First-principles data

substrate-free ZrO2 film with a thickness of 6 cation layers, cut parallel to the (001) plane of the polar Pca21 crystal, polar axis c, 1×2 cell, with 2 × (OH⁻ added on the positive face and H⁺ added on the negative face), doped with 2 Al for Zr and 1 O vacancy per 53 Å² cell, dopants in the outermost cation layer at the polarization's negative face / PBEsol on r²SCAN+rVV10 geometries (remark: the same calculation in r2SCAN+rVV10 missed its lab check; includes a lasting rearrangement of the host; the doped film is only metastable with the dopants in the middle) / ΔE_seg vs. mid-slab site (< 0 if segregation is favored): -0.874 eV per Al
freestanding (001)-oriented monoclinic HfO2 (P21/c) thin film with a thickness of 6 cation layers, 2×1 cell, bare, doped with 2 Al for Hf and 1 O vacancy per 53 Å² cell, dopants in the outermost cation layer / r²SCAN on r²SCAN+rVV10 geometries (remark: the same calculation in r2SCAN+rVV10 missed its lab check) / ΔE_seg vs. mid-slab site (< 0 if segregation is favored): -1.153 eV per Al